Calculated properties

optB88-vdW//rev-vdW-DF2 run on H–I bond cleavage in adsorbed HI, leaving H* and I*, on NbSi₂(10-12) with Si termination (remark: the same calculation in rev-vdW-DF2 missed its lab check; the surface itself rearranges) finished: activation barrier relative to the adsorbed reactant = 0.10 eV, apparent activation energy relative to the gas-phase reactant = -0.27 eV
RPBE//rev-vdW-DF2 run on adsorbed cyclo-CH₂CHCHCHCHCH on the (110) surface of tungsten (remark: the same calculation in rev-vdW-DF2 missed its lab check) finished: formation energy with CH₄(g) and H₂(g) as reference states = 6.25 eV